Formula  Space group  Case  Theory  Remark  Result
A15 Nb3Si  Pm-3n  -  r2SCAN  -  wavelength of the reflectance dip 430 nm; reflectivity at the dip 52 %
TlInGa2Br8  I-4m2  -  r²SCAN+rVV10  -  hole effective mass in the ab plane 0.88 mₑ; c-axis hole effective mass 12 mₑ
Co1 Rh2 Sc4 Zn1  R3̄m  -  r2SCAN  -  Sc 3d contribution to N(E_F) in states per eV per Sc atom 0.35; Co 3d contribution to N(E_F) in states per eV per Co atom 0.21; Rh 4d contribution to N(E_F) in states per eV per Rh atom 0.24; Zn 3d contribution to N(E_F) in states per eV per Zn atom 0.012
Be₂Cm₂GeO₇  P4̄2₁m  -  r2SCAN  -  n(Ge 4p) per atom summed over filled states 1.0; occupied Ge 4p band centre relative to the VBM -5.19 eV; n(O 2p) per atom summed over filled states 4.9; occupied O 2p band centre relative to the VBM -3.07 eV
Sb1 Sc2 Se1  Pmmn  -  r2SCAN  -  density of states at the Fermi level 0.44 per eV per atom
Mg1 Pd4 Sc3  R3̄m  -  r2SCAN  -  Sc 3d contribution to N(E_F) in states per eV per Sc atom 0.75; Pd 4d contribution to N(E_F) in states per eV per Pd atom 0.18
Ba3 Pd2 Sb4  C2/m  Mössbauer hyperfine parameters of 121Sb  r²SCAN+rVV10  -  ⟨δ⟩ relative to InSb 0.05 mm/s
K3 O8 V3  P3̄m1  -  r²SCAN+U  -  hole effective mass in the ab plane 3.3 mₑ
Cl18 Cs1 Lu1 Nb6  P3̄1c  -  r2SCAN  -  computed energy gap 1.08 eV
B1 Ba1 Cu2 Se4  I4̄2m  -  r2SCAN  metallic, and in good metals electrons carry most of the heat  Pugh's ratio B/G 2.61; longitudinal speed of sound 4.05 km/s; transverse acoustic velocity 2.04 km/s; Debye-averaged speed of sound 2.29 km/s; Debye temperature 245 K; minimum lattice thermal conductivity 0.58 W/m·K
Pt1 Ru3 Sc4  R3̄m  -  r2SCAN  -  CIELAB lightness L* 73; a* (CIELAB colour) -2; CIELAB b* (+ yellow, − blue) 8; C*_ab 8
Am1 Ba2 O6 Ta1  R3̄  -  r2SCAN  -  total magnetic moment per atom 0.60 Bohr magnetons per atom
As1 Cl1 O2 Pb1  P2₁2₁2₁  -  r²SCAN + SOC  -  hole-band spin splitting 0.00 meV; energy separation of the spin-split conduction bands 140 meV; k-linear conduction-band spin-splitting coefficient 0.72 eV Å
La1 Si3 Sr1  Cmcm  -  r2SCAN  -  bare intraband plasma frequency ħω_p 3.12 eV; lowest principal unscreened plasma frequency 2.01 eV; lowest plasmon excitation energy 13.38 eV; solar absorptance of an opaque sample 47 %; light transmittance τ_v of a 10 nm layer 40 %; hyperbolic window width 0.00 eV
Ga4 La3 Y1  P4/mmm  -  r2SCAN  -  n(La 5d) per atom summed over filled states 2.2; occupied La 5d band center relative to the Fermi level -1.91 eV; n(La 4f) per atom summed over filled states 0.2; occupied La 4f band center relative to the Fermi level -1.02 eV; n(Y 4d) per atom summed over filled states 2.1; occupied Y 4d band center relative to the Fermi level -2.19 eV
Ni4 Si2 Zr1  P4₂/mnm  -  r2SCAN  -  hyperbolic window width 0.00 eV; mean interband ε″ (800–2500 nm) 46